Computed values

Q: What does r2SCAN give for La3GdO4Cl4 (Pmm2)?
A: The CBM effective mass is 4.40 m_e.